Simulation summary

1. tetragonal calcium manganese cobalt phosphide (CaMnCoP2) (I-4m2), (100)-oriented surface, 5.7 Å thick film: PBEsol (remark: doubtful) work function Φ 4.14 eV
2. monoclinic vanadium niobium selenide (VNbSe4) (P21/c), (001)-oriented surface, 11.5 Å thick film: r2SCAN (remark: doubtful) work function Φ 5.18 eV